{"compound": "bare Ru(0001) slab", "system": "reaction Hf(NEtMe)4 → Hf(NEtMe)3* + NEtMe* (Hf(NEtMe)4 = tetrakis(ethylmethylamido)hafnium) at a full inhibitor layer of (dimethylamino)trimethylsilane (bound by SiMe3(NMe2) → SiC5H14N* + ½ H2; 1.9 per nm²), at a gas pressure of 10 Pa, in a 1.57 nm² simulation cell", "method": "transition-state theory on rev-vdW-DF2//r2SCAN+rVV10", "remark": "not checked against measurements; from a constrained structure, not a true saddle; the inhibitors move aside, over an unknown barrier; the product can fall back, so it assumes a further step that takes 1 s; with estimated vibrations", "base-10 logarithm of the per-site net rate in s⁻¹ at 150 °C, assuming no competing reactions": -32.2, "base-10 logarithm of the per-site net rate in s⁻¹ at 250 °C, assuming no competing reactions": -29.9, "base-10 logarithm of the per-site net rate in s⁻¹ at 350 °C, assuming no competing reactions": -28.4}
{"compound": "a-HfO2 with an OH site density of 6.7 sites/nm²", "system": "reaction [CH3O3S]* + HfCl4 → Cl* + [CH3O3S]HfCl3* at a full inhibitor layer of methanesulfonic acid (bound by MeSO3H + OH* → CH3SO3* + H2O; 4.2 per nm²), less one molecule per cell,, at a gas pressure of 10 Pa, in a 1.19 nm² simulation cell", "method": "transition-state theory on rev-vdW-DF2//r2SCAN+rVV10", "remark": "not checked against measurements; one patch of a glass that a learned potential made; other bonds change too; the product can fall back, so it assumes a further step that takes 1 s; the reference layer relaxed to a lower form; with estimated vibrations", "base-10 logarithm of the per-site net rate in s⁻¹ at 150 °C, assuming no competing reactions": -8.1, "base-10 logarithm of the per-site net rate in s⁻¹ at 250 °C, assuming no competing reactions": -9.1, "base-10 logarithm of the per-site net rate in s⁻¹ at 350 °C, assuming no competing reactions": -9.8}
{"compound": "a-SiO2 with an OH site density of 4.1 sites/nm²", "system": "reaction O-H* + Hf(MeCp)2Me(OMe) → O-Hf(MeCp)2Me* + MeOH (Hf(MeCp)2Me(OMe) = methoxo(methyl)bis(methylcyclopentadienyl)hafnium) at a full inhibitor layer of (dimethylamino)trimethylsilane (bound by SiMe3(NMe2) + H* → SiC3H9* + C2H7N; 2.8 per nm²), at a gas pressure of 10 Pa, in a 1.45 nm² simulation cell", "method": "transition-state theory on r2SCAN+rVV10", "remark": "not checked against measurements; a higher saddle may lie on the way; a spectator ligand has slipped on or left its metal; one patch of a glass that a learned potential made; the slab has a lower form; with estimated vibrations", "base-10 logarithm of the per-site net rate in s⁻¹ at 150 °C, assuming no competing reactions": -34.5, "base-10 logarithm of the per-site net rate in s⁻¹ at 250 °C, assuming no competing reactions": -28.9, "base-10 logarithm of the per-site net rate in s⁻¹ at 350 °C, assuming no competing reactions": -25.0}
{"compound": "bare W(110) slab", "system": "reaction MoCl5 → MoCl5* (between the inhibitors) at a full inhibitor layer of hexanethiol (bound by HexSH → C6H13S* + ½ H2; 6.1 per nm²), less one molecule per cell,, at a gas pressure of 10 Pa, in a 1.48 nm² simulation cell", "method": "transition-state theory on rev-vdW-DF2//r2SCAN+rVV10", "remark": "not checked against measurements; each molecule is taken to wait as the bound ion; from a constrained structure, not a true saddle; the adsorbed precursor is ionized, so this holds only at about one per cell; the inhibitors move aside, over an unknown barrier; the reference layer relaxed to a lower form; the top may be a constrained point on the way into the layer; with estimated vibrations", "base-10 logarithm of the per-site net rate in s⁻¹ at 250 °C, assuming no competing reactions": -2.7, "base-10 logarithm of the per-site net rate in s⁻¹ at 400 °C, assuming no competing reactions": -1.8, "base-10 logarithm of the per-site net rate in s⁻¹ at 550 °C, assuming no competing reactions": -1.6}
{"compound": "bare Cu(111)", "system": "reaction [C6H6N]* + TaCl5 → Cl* + [C6H6N]TaCl4 at a full inhibitor layer of aniline (bound by aniline → C6H6N* + ½ H2; 5.4 per nm²), 1.48 nm² cell, gas at 10 Pa", "method": "transition-state theory on r2SCAN+rVV10", "remark": "not checked against measurements; a lower path may exist; an inhibitor lifts off the surface, over an unknown barrier; from a constrained structure, not a true saddle; the final products' energy is unknown; the top may be a constrained point on the way into the layer; with estimated vibrations", "base-10 logarithm of the per-site net rate in s⁻¹ at 250 °C, assuming no competing reactions": -59.0, "base-10 logarithm of the per-site net rate in s⁻¹ at 400 °C, assuming no competing reactions": -45.9, "base-10 logarithm of the per-site net rate in s⁻¹ at 550 °C, assuming no competing reactions": -37.5}
{"compound": "a-Al2O3 with an OH site density of 7.2 sites/nm²", "system": "reaction BuPO3H2 → O2P(OH)Bu* + H* (by O-H scission; BuPO3H2 = butylphosphonic acid), at a gas pressure of 10 Pa, in a 1.11 nm² simulation cell", "method": "transition-state theory on ωB97M-V//r2SCAN+rVV10", "remark": "r2SCAN+rVV10 missed its lab check on sticking probabilities; one patch of a glass that a learned potential made; other bonds change too; the product can fall back, so it assumes a further step that takes 1 s; the slab has a lower form; with estimated vibrations", "base-10 logarithm of the per-site net rate in s⁻¹ at 150 °C, assuming no competing reactions": -0.9, "base-10 logarithm of the per-site net rate in s⁻¹ at 250 °C, assuming no competing reactions": -0.3, "base-10 logarithm of the per-site net rate in s⁻¹ at 350 °C, assuming no competing reactions": 0.1, "base-10 logarithm of the per-site net rate in s⁻¹ at 450 °C, assuming no competing reactions": -0.1}
{"compound": "a-Si3N4 surface bearing 4.3 NH2 groups and 4.3 NH groups per nm²", "system": "reaction N-H* + Ru(EtCp)(dmpd) → N-Ru(EtCp)* + Hdmpd (Ru(EtCp)(dmpd) = (2,4-dimethylpentadienyl)(ethylcyclopentadienyl)ruthenium), at a gas pressure of 10 Pa, in a 1.16 nm² simulation cell", "method": "transition-state theory on rev-vdW-DF2//r2SCAN+rVV10", "remark": "this method missed its lab check on sticking probabilities; crowded by its periodic images; its edge-sharing tetrahedra may be unusually reactive; one patch of a glass that a learned potential made; the product can fall back, so it assumes a further step that takes 1 s; the saddle may be that of another motion; the slab has a lower form", "base-10 logarithm of the per-site net rate in s⁻¹ at 150 °C, assuming no competing reactions": -13.6, "base-10 logarithm of the per-site net rate in s⁻¹ at 250 °C, assuming no competing reactions": -10.1, "base-10 logarithm of the per-site net rate in s⁻¹ at 350 °C, assuming no competing reactions": -7.7, "base-10 logarithm of the per-site net rate in s⁻¹ at 450 °C, assuming no competing reactions": -6.0}
{"compound": "bare TiN(100)", "system": "reaction [C5H7O2]* + Ru(chd)(CO)3 → [C5H7O2]Ru(chd)(CO)2* + CO (Ru(chd)(CO)3 = tricarbonyl(1,3-cyclohexadiene)ruthenium) at a full inhibitor layer of acetylacetone (enol) (bound by Hacac → C5H7O2* + ½ H2; 3.4 per nm²), less one molecule per cell,, 1.78 nm² cell, gas at 10 Pa", "method": "transition-state theory on r2SCAN+rVV10", "remark": "not checked against measurements; from a constrained structure, not a true saddle; its electronic state is in doubt; the final products' energy is unknown; with estimated vibrations", "base-10 logarithm of the per-site net rate in s⁻¹ at 150 °C, assuming no competing reactions": -24.9, "base-10 logarithm of the per-site net rate in s⁻¹ at 250 °C, assuming no competing reactions": -20.5, "base-10 logarithm of the per-site net rate in s⁻¹ at 350 °C, assuming no competing reactions": -17.5}
{"compound": "Cu2O(100) with 5.6×10¹⁴ cm⁻² bridging OH (copper native oxide model)", "system": "reaction O-H* + MoCl5 → O-MoCl4* + HCl at a full inhibitor layer of acetic acid (bound by AcOH + OH* → C2H3O2* + H2O; 5.6 per nm²), less one molecule per cell,, at a gas pressure of 10 Pa, in a 1.43 nm² simulation cell", "method": "transition-state theory on r2SCAN+rVV10", "remark": "not checked against measurements; an unconfirmed saddle; the separated products may be too high; with estimated vibrations", "base-10 logarithm of the per-site net rate in s⁻¹ at 250 °C, assuming no competing reactions": 1.7, "base-10 logarithm of the per-site net rate in s⁻¹ at 400 °C, assuming no competing reactions": 3.8, "base-10 logarithm of the per-site net rate in s⁻¹ at 550 °C, assuming no competing reactions": 3.5}
{"compound": "OH-terminated wz-CoO(0001), 5.7 bridge-bonded OH per nm², a model for cobalt's native oxide", "system": "reaction Ru(dmbd)(CO)3 → C9H9O3Ru* + H* (by C-H scission; Ru(dmbd)(CO)3 = tricarbonyl(2,3-dimethylbutadiene)ruthenium), at a gas pressure of 10 Pa, in a 1.40 nm² simulation cell", "method": "transition-state theory on rev-vdW-DF2//r2SCAN+rVV10", "remark": "this method missed its lab check on sticking probabilities; a by-product's leaving isn't counted; a lower path may exist; the product can fall back, so it assumes a further step that takes 1 s; this method nearly closes the oxide's gap; with estimated vibrations", "base-10 logarithm of the per-site net rate in s⁻¹ at 150 °C, assuming no competing reactions": -15.7, "base-10 logarithm of the per-site net rate in s⁻¹ at 250 °C, assuming no competing reactions": -15.6, "base-10 logarithm of the per-site net rate in s⁻¹ at 350 °C, assuming no competing reactions": -15.5, "base-10 logarithm of the per-site net rate in s⁻¹ at 450 °C, assuming no competing reactions": -15.4}
{"compound": "native oxide of tungsten, modeled as amorphous WO3 with 4.1 OH per nm²", "system": "reaction O-H* + Ru(tmm)(CO)3 → O-Ru(CO)3(tmm·H)* (Ru(tmm)(CO)3 = tricarbonyl(trimethylenemethane)ruthenium) at a full inhibitor layer of trimethoxy(propyl)silane (bound by Si(nPr)(OMe)3 + H* → SiC5H13O2* + CH4O; 2.0 per nm²), less one molecule per cell,, at a gas pressure of 10 Pa, in a 1.46 nm² simulation cell", "method": "transition-state theory on rev-vdW-DF2//r2SCAN+rVV10", "remark": "not checked against measurements; an unconfirmed saddle; one patch of a glass that a learned potential made; the product can fall back, so it assumes a further step that takes 1 s; with estimated vibrations", "base-10 logarithm of the per-site net rate in s⁻¹ at 150 °C, assuming no competing reactions": -11.1, "base-10 logarithm of the per-site net rate in s⁻¹ at 250 °C, assuming no competing reactions": -11.7, "base-10 logarithm of the per-site net rate in s⁻¹ at 350 °C, assuming no competing reactions": -12.0}
{"compound": "bare Co(0001)", "system": "reaction Ru(tmm)(CO)3 → C7H5O3Ru* + H* (by C-H scission; Ru(tmm)(CO)3 = tricarbonyl(trimethylenemethane)ruthenium) at a full inhibitor layer of (dimethylamino)trimethylsilane (bound by SiMe3(NMe2) → SiC5H14N* + ½ H2; 2.0 per nm²), less one molecule per cell,, 1.47 nm² cell, gas at 10 Pa", "method": "transition-state theory on optB88-vdW//r2SCAN+rVV10", "remark": "not checked against measurements; an unconfirmed saddle; assumes that the H is carried off; no path to this product was searched; with estimated vibrations", "base-10 logarithm of the per-site net rate in s⁻¹ at 150 °C, assuming no competing reactions": 4.2, "base-10 logarithm of the per-site net rate in s⁻¹ at 250 °C, assuming no competing reactions": 4.2, "base-10 logarithm of the per-site net rate in s⁻¹ at 350 °C, assuming no competing reactions": 4.1}
{"compound": "AlN(0001), with NH2 on three in four of the top Al atoms and NH3 on the rest", "system": "reaction NH2* + BuPO3H2 → O2P(OH)Bu* + NH3 (BuPO3H2 = butylphosphonic acid), 1.00 nm² cell, gas at 10 Pa", "method": "transition-state theory on rev-vdW-DF2//r2SCAN+rVV10", "remark": "this method missed its lab check on sticking probabilities; a higher saddle may lie on the way; the polar slab has an unscreened field; with estimated vibrations", "base-10 logarithm of the per-site net rate in s⁻¹ at 150 °C, assuming no competing reactions": -29.1, "base-10 logarithm of the per-site net rate in s⁻¹ at 250 °C, assuming no competing reactions": -24.1, "base-10 logarithm of the per-site net rate in s⁻¹ at 350 °C, assuming no competing reactions": -20.6, "base-10 logarithm of the per-site net rate in s⁻¹ at 450 °C, assuming no competing reactions": -18.1}
{"compound": "Si(100)-(2×1), with one H on each dimer atom", "system": "reaction GeCl4 → GeCl3* + Cl*, 1.18 nm² cell, gas at 10 Pa", "method": "transition-state theory on HSE06-D3(BJ)//r2SCAN+rVV10", "remark": "r2SCAN+rVV10 missed its lab check on sticking probabilities; with estimated vibrations", "base-10 logarithm of the per-site net rate in s⁻¹ at 150 °C, assuming no competing reactions": -23.2, "base-10 logarithm of the per-site net rate in s⁻¹ at 250 °C, assuming no competing reactions": -18.7, "base-10 logarithm of the per-site net rate in s⁻¹ at 350 °C, assuming no competing reactions": -15.6, "base-10 logarithm of the per-site net rate in s⁻¹ at 450 °C, assuming no competing reactions": -13.3}
{"compound": "a-Ta2O5 with an OH site density of 4.7 sites/nm²", "system": "reaction [C4H9O3P]H* + HfCl4 → [C4H9O3P]HfCl3* + HCl at a full inhibitor layer of butylphosphonic acid (bound by BuPO3H2 + OH* → PC4H10O3* + H2O; 4.7 per nm²), less one molecule per cell,, at a gas pressure of 10 Pa, in a 1.27 nm² simulation cell", "method": "transition-state theory on optB88-vdW//r2SCAN+rVV10", "remark": "not checked against measurements; a chelated product may be lower; from a constrained structure, not a true saddle; one patch of a glass that a learned potential made; the products lie above the transition state; the reference layer relaxed to a lower form; the slab has a lower form; with estimated vibrations", "base-10 logarithm of the per-site net rate in s⁻¹ at 150 °C, assuming no competing reactions": 2.1, "base-10 logarithm of the per-site net rate in s⁻¹ at 250 °C, assuming no competing reactions": 4.0, "base-10 logarithm of the per-site net rate in s⁻¹ at 350 °C, assuming no competing reactions": 4.1}
{"compound": "amorphous MoO3 with an OH density of 4.1 nm⁻², as a model of native Mo oxide", "system": "reaction MoOF4 → MoOF3* + F*, at a gas pressure of 10 Pa, in a 1.46 nm² simulation cell", "method": "transition-state theory on HSE06-D3(BJ)//r2SCAN+rVV10", "remark": "r2SCAN+rVV10 missed its lab check on sticking probabilities; from a constrained structure, not a true saddle; one patch of a glass that a learned potential made; the product can fall back, so it assumes a further step that takes 1 s; with estimated vibrations", "base-10 logarithm of the per-site net rate in s⁻¹ at 150 °C, assuming no competing reactions": -5.5, "base-10 logarithm of the per-site net rate in s⁻¹ at 250 °C, assuming no competing reactions": -6.5, "base-10 logarithm of the per-site net rate in s⁻¹ at 350 °C, assuming no competing reactions": -7.6, "base-10 logarithm of the per-site net rate in s⁻¹ at 450 °C, assuming no competing reactions": -8.3}
{"compound": "bare Mo(110) slab", "system": "reaction MoCl5 → MoCl4* + Cl* at a full inhibitor layer of hexanethiol (bound by HexSH → C6H13* + S* + ½ H2; 2.6 per nm²), at a gas pressure of 10 Pa, in a 1.54 nm² simulation cell", "method": "transition-state theory on rev-vdW-DF2//r2SCAN+rVV10", "remark": "not checked against measurements; an upper limit; its electronic state is in doubt; other bonds change too; the adsorbed precursor is ionized, so this holds only at about one per cell; the inhibitors move aside, over an unknown barrier; with estimated vibrations", "base-10 logarithm of the per-site net rate in s⁻¹ at 250 °C, assuming no competing reactions": 4.1, "base-10 logarithm of the per-site net rate in s⁻¹ at 400 °C, assuming no competing reactions": 4.1, "base-10 logarithm of the per-site net rate in s⁻¹ at 550 °C, assuming no competing reactions": 2.2}
{"compound": "a-TiO2 with an OH site density of 4.1 sites/nm²", "system": "reaction [C2H5O]* + HfCl4 → Cl* + [C2H5O]HfCl3 at a full inhibitor layer of ethanol (bound by EtOH + OH* → C2H5O* + H2O; 4.1 per nm²), at a gas pressure of 10 Pa, in a 1.46 nm² simulation cell", "method": "transition-state theory on optB88-vdW//r2SCAN+rVV10", "remark": "not checked against measurements; a higher saddle may lie on the way; no saddle was found; one patch of a glass that a learned potential made; the adsorbed product is only the whole precursor, with a bridging ligand; the products lie above the transition state; with estimated vibrations", "base-10 logarithm of the per-site net rate in s⁻¹ at 150 °C, assuming no competing reactions": -0.1, "base-10 logarithm of the per-site net rate in s⁻¹ at 250 °C, assuming no competing reactions": 3.7, "base-10 logarithm of the per-site net rate in s⁻¹ at 350 °C, assuming no competing reactions": 4.1}